Computed values

r2SCAN+rVV10 predicts that a free-standing ZrO2 slab (parent phase: tetragonal P42/nmc, orientation: (001), cation layers: 6) (indexed on a 3.6 × 3.6 × 5.2 Å cell, at +1.5% biaxial strain, bare) (remark: not checked against measurements; it may have no barrier to the lower form; only metastable) has a surface energy σ (mean of both faces, relative to the equally strained crystal) of 1.62 J/m2, a total energy referenced to the zero-strain bulk monoclinic phase (space group P21/c) of 538.0 meV per cation, an E_rel with respect to the lowest minimum located for this film of 37 meV per cation and an absolute value of the vacuum-level discontinuity across the film of 0.00 eV.
HSE06 on r2SCAN+rVV10 geometries predicts that a free-standing (001) film of 2 cation layers cut from polar orthorhombic (Pca21) HfO2 (polar axis c, with 2 H2O taken up on each face and 1 × (H⁺ taken off on the positive face and H⁺ added on the negative face) per 26 Å² cell) (remark: not checked against measurements) has a surface energy σ (mean of both faces, relative to the crystal and free H2O at 0 K) of -0.10 J/m2, an E_rel w.r.t. monoclinic P21/c bulk and H2O(g) at 0 K of -8.9 meV per cation and an E(parent bulk) − E(monoclinic P21/c bulk) of 72.4 meV per cation.